formula & symmetry & case & functional & result \\
\hline
monoclinic molybdenum nickel boride MoNiB₂ & P2₁/m & - & r²SCAN & unit-cell parameter a 3.688 Å; unit-cell edge length b 3.034 Å; cell parameter along the c axis 6.609 Å \\
orthorhombic Sr-Ga-Bi compound SrGaBi & Pnma & neutral vacancy on the Bi sublattice (VBi), 24-site supercell & HSE06 & mean density of states in a window of roughly ±0.4 eV centred on EF 0.209 states/eV per atom \\
rhombohedral Ti-W compound TiW₆ & R3̄m & - & vdW-DF3-opt2 & mean density of states in a window of roughly ±0.4 eV centred on EF 0.470 states/eV per atom \\
Cs2Y2S3Te & P3m1 & (11-20) surface, 6.2 Å film & r²SCAN & γ_surf 0.55 J m-2 \\
rhombohedral Ni-Ag-Cu compound NiAg₂Cu₄ & R3m & - & r²SCAN & unit-cell parameter a 2.666 Å; cell parameter along the c axis 44.67 Å; ρ_calc 9.576 g/cm³; mean NN distance 2.540 Å; shortest nearest-neighbor distance 2.463 Å \\
(112̄0) hexagonal Nb₄AlGeC₂ surface & P6̄m2 & 6.3 Å slab & HSE06 & vacuum work function 3.75 eV \\
wolframite-type ScTaO₄ & - & Pb dopant on a Sc site (PbSc), 1 in every 4 substituted & MACE-MPA-0 (machine-learned potential) & ΔE_sub 7.24 eV \\
rhombohedral Ba-Pt-Cu compound Ba₃Pt₇Cu₂ & R3̄m & neutral vacancy on the Pt sublattice (VPt) (7-fold site), 36-site supercell & r²SCAN & mean density of states in a window of roughly ±0.4 eV centred on EF 0.395 states/eV per atom \\